crystal  space group  system  functional  remark  isotropic component of the aluminum-27 hyperfine interaction [MHz]  axial hyperfine coupling constant b of ²⁷Al with A∥ = a + 2b [MHz]
alpha-Al2O3  R-3c  C on O's site next to N on O's site, charge 0, spin 1/2, about C1 symmetry, nucleus: Al with 5 O at 1.85 to 2.06 Å, 2.38 Å from the atom with the most spin  DD-PBE0 on HSE06 geometries  the isotropic part lacks core polarization  36.9  7.44